DFT (r2SCAN) predicts that Ni3Cu2Zn3 (Immm) (biaxially strained by +3% in the (001) plane) has a near-Fermi-level density of states (DOS, window half-width ≈ 0.2 eV) of 0.380 states/eV per atom, an elastic strain energy of 20.01 meV/atom and a half-trace of the in-plane stress tensor (compression negative) of 8.542 GPa.
WC gives Ti2NbN3 (Immm) (biaxially strained by -3% in the (010) plane) a near-Fermi-level density of states (DOS, window half-width ≈ 0.2 eV) of 0.420 states/eV per atom.
vdW-DF3-opt2 predicts that Zn2LaAuTe4 (P2/m) has a near-Fermi-level density of states (DOS, window half-width ≈ 0.2 eV) of 0.224 states/eV per atom.
PBEsol+SOC predicts that Y2Ni4In3 (P-3m1) has a near-Fermi-level density of states (DOS, window half-width ≈ 0.2 eV) of 0.645 states/eV per atom.
WC gives LaRuAuGa2 (P4/nmm) a near-Fermi-level density of states (DOS, window half-width ≈ 0.2 eV) of 0.749 states/eV per atom.
DFT-PBEsol gives SrNi2P2 (I4/mmm) (biaxially strained by +1.2% in the (110) plane) a near-Fermi-level density of states (DOS, window half-width ≈ 0.2 eV) of 0.624 states/eV per atom, an elastic strain energy of 1.258 meV/atom and a half-trace of the in-plane stress tensor (compression negative) of 1.086 GPa.
rev-vdW-DF2 predicts that HfTiVTe6 (P3m1) (under biaxial strain of +1.6% in the (0001) plane, other dimensions fixed) has a near-Fermi-level density of states (DOS, window half-width ≈ 0.2 eV) of 0.579 states/eV per atom, a degree of spin polarisation around E_F of 41.03 %, a maximum local spin moment of 1.409 Bohr magnetons, an elastic strain energy of 4.176 meV/atom and a half-trace of the in-plane stress tensor (compression negative) of 1.480 GPa.
DFT (r2SCAN) gives NbTaCr2C4 (R-3m) a near-Fermi-level density of states (DOS, window half-width ≈ 0.2 eV) of 0.366 states/eV per atom, a degree of spin polarisation around E_F of 32.85 % and a maximum local spin moment of 2.481 Bohr magnetons.